surface reaction Al(CH₃)(ads) + H(ads) → Al(ads) + CH₄(ads) on Al-terminated NiAl(100) / rev-vdW-DF2 / r(Al···C) of the scissile bond in the transition structure: 2.18 angstrom / dTS(C-H), forming bond: 1.52 angstrom / rigid-slab imaginary frequency at the first-order saddle point, given as a positive number: 1396 cm-1 / q_ads(TS), net Bader charge: -0.35 e / zero-point energy correction to the forward activation energy: -0.03 eV
the reaction Al(CH3)2ClI* + Cu* → Al(CH3)ClI* + Cu(CH3)* on Al/Cu-terminated η2-CuAl(001) (axes b < c < a) / rev-vdW-DF2 / r(Al···C) of the scissile bond in the transition structure: 2.40 angstrom / dTS(C-Cu), forming bond: 2.00 angstrom / rigid-slab imaginary frequency at the first-order saddle point, given as a positive number: 201 cm-1 / q_ads(TS), net Bader charge: -1.08 e / zero-point energy correction to the forward activation energy: -0.03 eV
reaction Al(CH3)3* → Al(CH3)2* + CH3* on Al-terminated θ-CuAl2(001) precovered with 2.2 Me-amd per nm², 1.83 nm² cell, Me-amd: N,N'-dimethylacetamidinate / rev-vdW-DF2 (remark: the layer has a lower arrangement that the search missed) / r(Al···C) of the scissile bond in the transition structure: 2.72 angstrom / rigid-slab imaginary frequency at the first-order saddle point, given as a positive number: 91 cm-1 / q_ads(TS), net Bader charge: -0.77 e / zero-point energy correction to the forward activation energy: 0.03 eV
the reaction Al(C2H5)Cl2* → AlCl2* + C2H5* on Al-terminated Ni2Al3(10-11) / rev-vdW-DF2 / r(Al···C) of the scissile bond in the transition structure: 2.54 angstrom / rigid-slab imaginary frequency at the first-order saddle point, given as a positive number: 56 cm-1 / q_ads(TS), net Bader charge: -1.44 e / zero-point energy correction to the forward activation energy: -0.04 eV
ligand release Al(CH₃CH(CH₂)CH₃)Br* → AlBr* + CH₃CH(CH₂)CH₃* on the Al-terminated D023 ZrAl₃(110) slab / rev-vdW-DF2 / r(Al···C) of the scissile bond in the transition structure: 2.44 angstrom / rigid-slab imaginary frequency at the first-order saddle point, given as a positive number: 28 cm-1 / q_ads(TS), net Bader charge: -0.82 e / zero-point energy correction to the forward activation energy: -0.02 eV